formula	space group	system	method	DOS near EF (about ±0.4 eV) [states/eV per atom]
monoclinic ordered Si3.5Ge0.5C3	Cm, No. 8	under 4 GPa pressure	GFN1-xTB (tight binding)	0.127